DFT results

cubic BP by r²SCAN -> bulk modulus 169 GPa; vs experiment: bulk modulus = 174 GPa (diamond-like)
Hg2AgYF8 (I-4m2) by r²SCAN -> bulk modulus 97 GPa
Ba4Nd2Cu6O13 (Fmmm) by r²SCAN -> bulk modulus 109 GPa
Co2As (Amm2) by r²SCAN -> bulk modulus 171 GPa
Ba3As2O6 (P-1) by r²SCAN -> bulk modulus 52 GPa
MoCu2Se4 (I-42m) by r²SCAN -> bulk modulus 22 GPa
CuK6Si2O8 (P-1) by r²SCAN+rVV10 -> bulk modulus 45 GPa
TaRu7 (P-6m2) by r²SCAN -> bulk modulus 313 GPa
ZnCdMg2S4 (Pmn21) by r²SCAN+rVV10 -> bulk modulus 66 GPa
Sr2HCl2F (P4/nmm) by r²SCAN -> bulk modulus 48 GPa
CrGeSbO6 (P-421m) by r²SCAN+U -> bulk modulus 221 GPa
Ba2P2Se6 (P21/c) by r²SCAN -> bulk modulus 25 GPa
GaCu2BS4 (I-4) by r²SCAN -> bulk modulus 101 GPa
rhombohedral alite (Ca3SiO5) by r²SCAN -> bulk modulus 109 GPa
CaGe3 (I4/mmm) by r²SCAN -> bulk modulus 55 GPa
In7Pt2Ca (I4/mmm) by r²SCAN+rVV10 -> bulk modulus 76 GPa
V2SrO6 (Pnma) by r²SCAN+U -> bulk modulus 84 GPa
Ga4Ge3O12 (P-1) by r²SCAN+rVV10 -> bulk modulus 176 GPa
IrRuO4 (Cmmm) by r²SCAN -> bulk modulus 285 GPa
Co2Fe8Si (C2/m) by r²SCAN -> bulk modulus 182 GPa
In3ScS6 (R3) by r²SCAN+rVV10 -> bulk modulus 87 GPa
BeFeB (Cmcm) by r²SCAN -> bulk modulus 187 GPa
Na2LiAlF6 (P21/c) by r²SCAN -> bulk modulus 66 GPa
CdNH2I (Pmma) by r²SCAN+rVV10 -> bulk modulus 23 GPa
defect chalcopyrite Ga2CdS4 (I-4) by r²SCAN -> bulk modulus 44 GPa
C54 TiGe2 (Fddd) by PBEsol -> bulk modulus 126 GPa
fingerite (V6Cu11O26) by r²SCAN+U -> bulk modulus 79 GPa
Ti6CN3 (P21/m) by r²SCAN -> bulk modulus 214 GPa
ZrHfSb (Pnma) by r²SCAN -> bulk modulus 121 GPa
RuLaSi (P4/nmm) by r²SCAN -> bulk modulus 70 GPa
Ag2Mn2FeP3O12 (C2) by r²SCAN+U -> bulk modulus 123 GPa
Fe2V4Zr3 (P-1) by r²SCAN -> bulk modulus 120 GPa